Simulation summary

DFT (r2SCAN) run on amorphous In-Ga-Zn-O (In:Ga:Zn = 4:2:3), Ga atom (bonded to 4 O; 3.37 Å from the defect) at interstitial H (charge +1; as a hydroxyl; nearest metals Zn at 2.5 Å, In at 2.6 Å, Ga at 2.6 Å, In at 3.3 Å and Ga at 3.4 Å) (remark: not checked against measurements; a learned potential made the glass; includes a lasting rearrangement of the glass; without the cell's charged background, about 0.2 eV higher per unit of positive charge; with the core hole its sign may differ) finished: initial-state Ga 1s core-level shift (CLS) from the mean Ga binding energy in the defect-free film = 0.09 eV, initial-state contribution to the Ga 1s binding energy shift, referenced to the same atom with no defect present = -0.04 eV
DFT (r2SCAN) run on InGaZnO4 (amorphous, low density, 5.24 g/cm³), Ga atom (bonded to 4 O; 3.34 Å from the defect) at interstitial H (charge -1; as H on metal; nearest metals Zn at 1.6 Å, In at 2.0 Å, Ga at 2.9 Å, Ga at 3.1 Å and In at 3.3 Å) (remark: not checked against measurements; a learned potential made the glass; usually not the lowest form at this charge; without the cell's charged background, about 0.2 eV higher per unit of positive charge; with the core hole its sign may differ) finished: initial-state Ga 1s core-level shift (CLS) from the mean Ga binding energy in the defect-free film = 0.12 eV, initial-state contribution to the Ga 1s binding energy shift, referenced to the same atom with no defect present = -0.06 eV
DFT (r2SCAN) run on amorphous In-Ga-Zn oxide (In:Ga:Zn = 1:1:2), Ga atom (bonded to 5 O; 3.65 Å from the defect) at interstitial H (charge -1; as H on metal; nearest metals Zn at 1.7 Å, In at 1.9 Å, Zn at 2.3 Å, Zn at 2.9 Å and Ga at 3.1 Å) (remark: not checked against measurements; a learned potential made the glass; usually not the lowest form at this charge; includes a lasting rearrangement of the glass; without the cell's charged background, about 0.2 eV higher per unit of positive charge; with the core hole its sign may differ) finished: initial-state Ga 1s core-level shift (CLS) from the mean Ga binding energy in the defect-free film = 0.42 eV, initial-state contribution to the Ga 1s binding energy shift, referenced to the same atom with no defect present = -0.03 eV
DFT (r2SCAN) run on amorphous In-Ga-Zn-O (In:Ga:Zn = 1:3:2), Ga atom (bonded to 4 O; 3.87 Å from the defect) at an O vacancy holding two H (charge 0; as two H on metals; the missing O was bonded to 2 In and 1 Ga; nearest metals In at 1.8 Å, Ga at 1.8 Å, In at 2.3 Å, Ga at 3.1 Å and Ga at 3.2 Å) (remark: not checked against measurements; a learned potential made the glass; with the core hole its sign may differ) finished: initial-state Ga 1s core-level shift (CLS) from the mean Ga binding energy in the defect-free film = 0.09 eV, initial-state contribution to the Ga 1s binding energy shift, referenced to the same atom with no defect present = 0.18 eV